Task: estimate the r2SCAN+rVV10 result for an In atom (in CH3In; bonded to C, and to 4 Cu of the surface) of reacted InMe3 (split into CH3In (on Cu) and 2 × CH3 (on Cu)) on clean Cu(100) (coverage 0.99 per nm²) (remark: other products may be lower).
Answer: bond length In-C 2.16 Å, shortest bond length In-Cu (to the surface) 2.52 Å, longest bond length In-Cu (to the surface) 2.83 Å and height above the adsorbate-free surface's top heavy atom 2.0 Å